* near-interface Si vacancy at nitrided SiO<sub>2</sub> on the polar faces of 4H-SiC, Si-face 4H-SiC(0001)/nitrided SiO<sub>2</sub> interface 1, 3.2 Å on the 4H-SiC side: TASK (remark: one site in one model; a metastable level in HSE06; the same calculation in HSE06 missed its lab check) ε(-1/-2) − E<sub>VBM</sub>, 4H-SiC 1.65 eV